First-principles data

Calculations on the recoil ejection of OH from the surface of GaAs(110), with one OH on each top Ga and one H on each top As (kick along the outward normal to the group OH as a whole, which has 1 O-Ga bond to the surface and whose O lies 0.49 Å below the highest atom, 1.35 nm² cell at 0 K, one trajectory after a recoil of 4.743 eV) with r2SCAN molecular dynamics yield a restoring force on the OH group at t = 7.62 fs of 2.86 eV/Å, a restoring force on the OH group at t = 16.37 fs of 2.42 eV/Å, a restoring force on the OH group at t = 26.87 fs of 1.79 eV/Å, a restoring force on the OH group at t = 41.87 fs of 0.74 eV/Å, a restoring force on the OH group at t = 59.87 fs of 0.46 eV/Å and a restoring force on the OH group at t = 80.87 fs of 0.22 eV/Å.